First-principles data

crystalline Nb3ZrC4 electrode on a-Al2O3, interfacial oxygen 2 nm⁻² by r²SCAN (remark: a learned potential made the glass; this method failed its lab check) => EWF 5.134 eV
Ag3W on amorphous ZrO2 by r²SCAN (remark: a learned potential made the glass; this method failed a lab check: effective work function on HfO₂) => EWF 3.988 eV
crystalline TaWC2 electrode on a-Al2O3, interfacial oxygen 4.5 nm⁻² by r²SCAN (remark: a learned potential made the glass; this method failed its lab check) => EWF 4.321 eV
crystalline V3NbC4 electrode on a-Al2O3 by r²SCAN (remark: a learned potential made the glass; this method failed its lab check) => EWF 4.467 eV
largely disordered Mo3Sr on amorphous HfO2 with 4.5 O/nm² between them by r²SCAN (remark: a learned potential made the glass; this method failed its lab check) => EWF 3.606 eV
Nb3Rh electrode on a-Al2O3 by r²SCAN (remark: a learned potential made the glass; this method failed a lab check: effective work function on HfO₂) => EWF 4.051 eV
crystalline CuTa electrode on a-HfO2, interfacial oxygen 4.5 nm⁻² by r²SCAN (remark: a learned potential made the glass; this method failed its lab check) => EWF 4.181 eV
largely disordered Zn3Nb electrode on a-ZrO2 by r²SCAN (remark: a learned potential made the glass; this method failed its lab check) => EWF 3.874 eV
crystalline NbOs electrode on a-HfO2, interfacial oxygen 7 nm⁻² by r²SCAN (remark: a learned potential made the glass; this method failed its lab check) => EWF 4.406 eV
crystalline HfNbC2 electrode on a-Al2O3, interfacial oxygen 4.5 nm⁻² by r²SCAN (remark: a learned potential made the glass; this method failed its lab check) => EWF 3.898 eV
Ru3Zr electrode on a-SiO2 by r²SCAN (remark: a learned potential made the glass) => EWF 4.100 eV, workfunction of the detached gate metal 3.786 eV
largely disordered NbTl electrode on a-ZrO2 by r²SCAN (remark: a learned potential made the glass; this method failed its lab check) => EWF 3.849 eV